First-principles data

AuAsS in Cm, no. 8 | r2SCAN+D3(BJ) | mean distance from the S site to its 7 nearest neighbours: 2.880 Å